DFT results

1T-VTe2 by GGA-PBE => density of states within about 0.2 eV of the Fermi level 0.666 states/eV per atom, mean Fermi velocity 3.242 10⁵ m/s, spin polarisation near the Fermi level 5.85 %, largest spin moment on one atom 0.746 μB